GaZr6N4 in Cmcm by r2SCAN → formation energy -1.56 eV per atom
Nb5Mo in P4/mmm by r2SCAN → bulk modulus 188 GPa
InY4AsTe2 in P2/m, no. 10 by r2SCAN+rVV10 → mean interband ε2 from 800 to 2500 nm 19
Sn3AgCe5 in P63/mcm, no. 193 by r2SCAN → states at Fermi level with spin-orbit coupling 0.77 per eV per atom